Calculations on AlSi/a-HfSiO4 with r2SCAN (remark: a learned potential made the glass) yield a work function of the separated electrode of 4.21 eV and an unrelaxed Wad of 1.67 J/m^2. Calculations on Ir3Co/a-HfO2 with r2SCAN (remark: a learned potential made the glass) yield a work function of the separated electrode of 4.99 eV and an unrelaxed Wad of 1.99 J/m^2. With r2SCAN, we obtain for Ba3Au/a-Al2O3 (remark: a learned potential made the glass) a work function of the separated electrode of 2.29 eV. With r2SCAN, we obtain for Zr3Ir on amorphous HfO2 (remark: a learned potential made the glass) a work function of the separated electrode of 3.41 eV and an unrelaxed Wad of 3.61 J/m^2. Calculations on IrTi/a-HfO2 with r2SCAN (remark: a learned potential made the glass) yield a work function of the separated electrode of 3.57 eV and an unrelaxed Wad of 3.34 J/m^2. With r2SCAN, we obtain for Ta3Y on amorphous ZrO2 (remark: a learned potential made the glass) a work function of the separated electrode of 3.03 eV and an unrelaxed Wad of 3.87 J/m^2. Calculations on HfW on amorphous ZrO2 with r2SCAN (remark: a learned potential made the glass) yield a work function of the separated electrode of 3.56 eV and an unrelaxed Wad of 4.08 J/m^2. Calculations on Ru3Zr on amorphous Al2O3 with r2SCAN (remark: a learned potential made the glass) yield a work function of the separated electrode of 3.74 eV and an unrelaxed Wad of 2.50 J/m^2.